ScMoO$_{4}$ [Pbcn]
functional: DFT-r2SCAN
calculated density: 4.94 g/cm3
ΔE vs. competing phases: 51 meV atom⁻¹
cohesive energy per atom: 6.31 eV/atom

B2 FeCo
functional: DFT-r2SCAN
calculated density: 8.36 g/cm3
ΔE vs. competing phases: -21 meV atom⁻¹
cohesive energy per atom: 4.90 eV/atom
DOS at E$_{F}$: 0.32 per eV per atom
measured: density 8.2 g/cm³ (wairauite)

La$_{3}$ScO$_{6}$ [R$\bar{3}$]
functional: DFT-r2SCAN
ε$_{∞}$ (r2SCAN): 4.10

In$_{8}$Rh(PF$_{6}$)$_{7}$F$_{6}$ [P1]
functional: DFT-r2SCAN
formation energy from the elements: -2.53 eV/atom

Pd$_{4}$Au [Immm]
functional: DFT-r2SCAN
formation energy from the elements: -0.03 eV/atom

gamma-Ca$_{2}$SiO$_{4}$ [Pnma]
functional: DFT-HSE06
calculated E$_{g}$: 5.97 eV

Sm2InTe [Cmcm]
functional: r2SCAN+rVV10
calculated density: 7.57 g/cm3
ΔE vs. competing phases: -33 meV atom⁻¹
DOS at E$_{F}$: 0.48 per eV per atom

NbTc$_{2}$As [Fm$\bar{3}$m]
functional: DFT-r2SCAN
calculated density: 10.15 g/cm3
ΔE vs. competing phases: 170 meV atom⁻¹
cohesive energy per atom: 5.68 eV/atom
DOS at E$_{F}$: 0.19 per eV per atom

Pr$_{2}$WN$_{4}$ [Fddd]
functional: DFT-r2SCAN
average volume per atom: 16.7 Å³ per atom

Hf$_{3}$N$_{2}$ [P6$_{3}$mc]
functional: r2SCAN+rVV10
shear modulus G: 122 GPa
Young's modulus (Y): 309 GPa

LiMgNbO$_{4}$ [P4$_{3}$22]
functional: DFT-r2SCAN
E$_{ST}$ (electron): 0.76 eV
electron polaron level depth (E$_{CBM}$ − ε$_{pol}$): 1.93 eV
electron self-trapping energy at a metal or metalloid site: 0.76 eV

SmMg2Pt [Cmcm], (112) surface
functional: DFT-r2SCAN
surface energy σ: 1.09 J/m²

Ba$_{3}$LaS$_{4}$(1 2 1) surface [P2/c]
functional: r2SCAN+rVV10
surface energy σ: 0.54 J/m²

rock-salt ZrC [Fm-3m]
functional: DFT-r2SCAN
calculated density: 6.56 g/cm3
ΔE vs. competing phases: -20 meV atom⁻¹
cohesive energy per atom: 7.65 eV/atom
DOS at E$_{F}$: 0.13 per eV per atom
measured: density 6.63 g/cm³ (NaCl type, theoretical density), cohesive energy 7.875 eV per atom (NaCl type)

Cs2HgTe [Fm-3m]
functional: DFT-HSE06
calculated smallest direct gap: 2.69 eV
bandgap calculated with spin–orbit coupling (SOC): 2.21 eV

AgBSe$_{2}$ [I$\bar{4}$2d]
functional: DFT-HSE06
calculated smallest direct gap: 2.65 eV
bandgap calculated with spin–orbit coupling (SOC): 2.60 eV
calculated density: 6.02 g/cm3
ΔE vs. competing phases: 49 meV atom⁻¹

Ni$_{4}$HgSb$_{12}$ [Im$\bar{3}$]
functional: r2SCAN+rVV10, harmonic
softest optical mode frequency at the Γ point (r2SCAN, negative for an unstable mode): 48 cm^-1
highest Γ-point phonon frequency without LO-TO splitting (r2SCAN): 218 cm^-1
lowest phonon frequency at cell-doubling wave vectors from r2SCAN (negative values denote imaginary modes): 38 cm^-1
frequency of the most unstable phonon mode from r2SCAN (negative, or 0 if all modes are stable): 0 cm^-1
phonon cutoff frequency from r2SCAN: 220 cm^-1
mode-averaged phonon frequency ω$_{avg}$ from the r2SCAN meta-GGA: 129 cm^-1

NaNbO$_{3}$(0 2 1) surface [Pnma]
functional: DFT-r2SCAN
remark: perhaps lowered by a distortion
surface energy σ: 0.38 J/m²

Sc$_{3}$Mg$_{4}$Al [Immm]
functional: DFT-PBEsol
compression modulus: 52 GPa

Nb$_{3}$Tc(1 0 2) surface [P4/mmm]
functional: DFT-r2SCAN
workfunction: 4.47 eV

LiCu$_{2}$F$_{5}$ [Cmcm]
functional: DFT-r2SCAN
elongation ratio of the Wulff shape: 1.2
flatness of the crystal's equilibrium form: 1.15
Wulff area fraction of the main facet family: 39 %
average surface energy of the equilibrium crystal shape: 0.357 J/m²
formation energy of a 5 nm nanoparticle: -2.084 eV/atom
Wulff crystal sphericity: 0.92

TiMo7 [P4/mmm], (312) surface
functional: DFT-r2SCAN
surface energy σ: 3.11 J/m²

Cu$_{2}$SnTe$_{3}$ [Cc]
functional: r2SCAN+rVV10
formation energy from the elements: -0.15 eV/atom
measured: Cu2SnTe3 (phase not stated): formation enthalpy -118.7 kJ/mol (298 K, EMF)

TiMoGe [Pnma]
functional: DFT-r2SCAN
formation energy from the elements: -0.51 eV/atom